compound, space group, method, remark, result
CaNiGe2, Cmcm, r²SCAN, "metallic, and in good metals electrons carry most of the heat", electronic thermal conductivity by Wiedemann Franz at 300 K 33 W/(m K); bulk over shear modulus 2.01; longitudinal sound speed 5.05 km/s; transverse sound speed 2.76 km/s; mean sound speed 3.08 km/s; Debye temperature 348 K; minimum lattice thermal conductivity 0.85 W/(m K)
hexagonal AlNiZr, P-62m, r²SCAN, -, absorption of a small sphere in water (400 to 700 nm) 12 μm²/μm³; absorption of a small sphere in water (700 to 1350 nm) 3.4 μm²/μm³
LaCe2Pd2Cu2Si4, Immm, r²SCAN, -, "electrons per atom (filled shells, Ce 4f) 1.1; band centre from the Fermi level (filled shells, Ce 4f) -0.37 eV; electrons per atom (filled shells, Pd 4d) 9.2; band centre from the Fermi level (filled shells, Pd 4d) -3.62 eV; electrons per atom (filled shells, Cu 3d) 9.7; band centre from the Fermi level (filled shells, Cu 3d) -3.55 eV"
tetragonal Ga6RhSr, P4/mmm, r²SCAN, -, states at the Fermi level per eV per atom of its element (Sr 4d) 0.32; states at the Fermi level per eV per atom of its element (Rh 4d) 0.36; states at the Fermi level per eV per atom of its element (Ga 4s) 0.036; states at the Fermi level per eV per atom of its element (Ga 4p) 0.27
tetragonal Os2GdSi2, I4/mmm, r²SCAN, -, unscreened plasma energy of free electrons 4.74 eV; least unscreened plasma energy over polarisations 4.27 eV; lowest plasmon 20.50 eV; sunlight absorbed by an opaque piece 49 %; daylight through a 10 nm film 39 %; width of hyperbolic range 0.00 eV
orthorhombic Ir2RhV, Amm2, r²SCAN, -, plasma frequency 4.72 eV; rms Fermi velocity 5.42 ×10⁵ m/s; resistivity times mean free path 12.4 ×10⁻¹⁶ Ω m²; lowest plasma frequency 4.52 eV; highest plasma frequency 5.09 eV; resistivity times mean free path along best axis 10.3 ×10⁻¹⁶ Ω m²
monoclinic C7H9BrCuN, C2/c, r2SCAN+rVV10 shifted to the HSE06 gap, -, theoretical onset above band gap 0.33 eV; onset of direct absorption at 10 per μm 3.85 eV; direct absorption at 589 nm 0.00 per μm; efficiency of an ideal solar cell 0.5 μm thick by direct absorption 4.2 %
CaPd2Al2, I4/mmm, r²SCAN, -, unscreened plasma energy of free electrons 5.89 eV; least unscreened plasma energy over polarisations 4.02 eV; lowest plasmon 11.73 eV; plasmonic quality −ε1/ε2 at 633 nm 2.3; sunlight absorbed by an opaque piece 21 %; daylight through a 10 nm film 44 %